| compound | space group | case | functional | result |
|---|---|---|---|---|
| Ta4NbWP6 | Imm2 | neutral P vacancy (next to 2 Nb, 3 Ta and 1 W), 36-atom cell | HISS | mean density of states in a window of roughly ±0.4 eV centred on EF 0.239 states/eV per atom |
| Ta2Mo3 | P4/mmm | Nb substituting for Mo (site 2 of 4), 8.33% Nb | HSE | mean density of states in a window of roughly ±0.4 eV centred on EF 0.573 states/eV per atom |
| HfZr7Pt2Cu2 | Cm | - | GAM | mean density of states in a window of roughly ±0.4 eV centred on EF 0.769 states/eV per atom |
| monoclinic V5GaGe2 | C2/c, monoclinic | neutral Ge-on-Ga antisite defect, 32 atoms/cell | SG4 | mean density of states in a window of roughly ±0.4 eV centred on EF 0.832 states/eV per atom |
| trigonal Ti3VC2P2 | P3m1, trigonal | - | GGA-PBEsol | mean density of states in a window of roughly ±0.4 eV centred on EF 0.458 states/eV per atom |
| tetragonal InBi | P4/nmm, tetragonal | - | HSE | mean density of states in a window of roughly ±0.4 eV centred on EF 0.268 states/eV per atom |
| rhombohedral Sc4Pd2NiZn | R-3m, rhombohedral | neutral Pd-site vacancy, 32 atoms/cell | GGA-PBEsol | mean density of states in a window of roughly ±0.4 eV centred on EF 0.779 states/eV per atom |
| ThSi2-type YSi2 | I41/amd | Au substituting for Si, 1 in 20 | BEEF-vdW | mean density of states in a window of roughly ±0.4 eV centred on EF 0.405 states/eV per atom |
| monoclinic MoWPt4Si6 | Pm, monoclinic | - | HSE | mean density of states in a window of roughly ±0.4 eV centred on EF 0.150 states/eV per atom |
| NiAs-type AlP | P63/mmc | neutral H interstitial, 48-atom cell | r²SCAN | mean density of states in a window of roughly ±0.4 eV centred on EF 0.086 states/eV per atom |
| rhombohedral AuBi2Sb | R-3m, rhombohedral | - | N12 | mean density of states in a window of roughly ±0.4 eV centred on EF 0.470 states/eV per atom |
| Sr2PdIn2Sn4 | I4/mmm | neutral In-on-Sn antisite, 36-atom cell | r²SCAN+rVV10 | mean density of states in a window of roughly ±0.4 eV centred on EF 0.451 states/eV per atom |
| Sr2Ir3Rh | R-3m | - | DFT-LDA | mean density of states in a window of roughly ±0.4 eV centred on EF 1.060 states/eV per atom |
| trigonal Ga3PSb2 | P3m1, trigonal | Ga-site Ge (next to 1 P and 3 Sb), 8.33% Ge-doped | GGA-PBEsol | mean density of states in a window of roughly ±0.4 eV centred on EF 0.185 states/eV per atom |
| Ta2V2C3 | P-1 | Nb substituting for Ta, 1 in 10 | optB88-vdW | mean density of states in a window of roughly ±0.4 eV centred on EF 0.499 states/eV per atom |
| orthorhombic Ni5CuGe2 | Pbam, orthorhombic | neutral Cu-site vacancy, 32 atoms/cell | HSE12 | mean density of states in a window of roughly ±0.4 eV centred on EF 0.262 states/eV per atom |
| tetragonal Cu2ZnAlSe4 | I-42m, tetragonal | Al-site Cd, 1 out of 4 | r²SCAN+SOC | mean density of states in a window of roughly ±0.4 eV centred on EF 0.521 states/eV per atom |
| orthorhombic Sc4CSe3 | Cmmm, orthorhombic | - | r²SCAN+SOC | mean density of states in a window of roughly ±0.4 eV centred on EF 0.349 states/eV per atom |
| Sn3Ge4C | P3m1 | neutral Ge vacancy (site 3 of 4), 32-atom cell | HSE | mean density of states in a window of roughly ±0.4 eV centred on EF 0.206 states/eV per atom |
| hexagonal Ti3Sn | - | Sn-site Ga, 1 out of 6 | r²SCAN | mean density of states in a window of roughly ±0.4 eV centred on EF 1.053 states/eV per atom |
| TaWMo2Se8 | Cm | Sb substituting for Mo (site 1 of 2), 1 in 4 | r²SCAN | mean density of states in a window of roughly ±0.4 eV centred on EF 0.382 states/eV per atom |
| cubic VMo | Pm-3m, cubic | - | HSE | mean density of states in a window of roughly ±0.4 eV centred on EF 0.658 states/eV per atom |
| hexagonal RhCo7 | P-6m2, hexagonal | - | SOGGA | mean density of states in a window of roughly ±0.4 eV centred on EF 1.101 states/eV per atom; DOS spin polarization near EF -30.58 %; largest atomic spin magnetic moment 1.709 μB |
| rhombohedral Zn3Al3Ga2 | R-3m, rhombohedral | - | DFT-LDA | mean density of states in a window of roughly ±0.4 eV centred on EF 0.310 states/eV per atom |